{"formula": "monoclinic Na₂Ce₂NpS₆", "sg": "C2/m", "xc": "r²SCAN+rVV10", "ΔE_hull [meV atom⁻¹]": 63, "cohesive energy (E_coh) [eV atom⁻¹]": 5.10, "density [g/cc]": 4.40, "formation enthalpy with spin-orbit coupling [eV atom⁻¹]": -1.977}